Computed values

one adsorbed Mn atom on a (111)-oriented Al substrate compressed by 3% along both in-plane directions
functional: r2SCAN+rVV10
nearest-neighbor Al distance at the saddle point of the minimum-barrier hop: 2.61 Å
z_TS − z_top(clean) for the lowest-barrier hop: 2.04 Å
absolute Hirshfeld spin moment of the adatom at the saddle point of the easiest hop: 4.75 Bohr magnetons